{"compound": "Sr2Ag3Al", "space_group": "Cm", "method": "PBEsol", "longitudinal sound velocity v_l (polycrystalline) [km s⁻¹]": 3.513, "polycrystalline transverse sound velocity [km s⁻¹]": 1.769, "Debye temperature from elastic constants [K]": 203.7}